Calculated properties

1. Ru growth on Ru(10-15) by thermal ALD, half-cycle A: Ru(chd)(CO)3, half-cycle B: O3, doses: 10 Pa for 2 s then 100 Pa for 10 s, with 5 s purges, chd: 1,3-cyclohexadiene: a mean-field microkinetic model on optB88-vdW//rev-vdW-DF2 (worse than guessing on published processes) (remark: this model missed its lab check; every site acts as a step edge in the model; the precursor already loosens a ligand as it lands; the model has no sink for the precursor's carbon, so any that stays limits growth; saturation is unsure, as dense layers rebuild the surface; no growth of Ru, with solid RuO2 favoured; that may be false, as this functional puts deposition too far uphill) net Ru gain per ALD cycle at a substrate temperature of 100 °C 0.00 atoms/nm²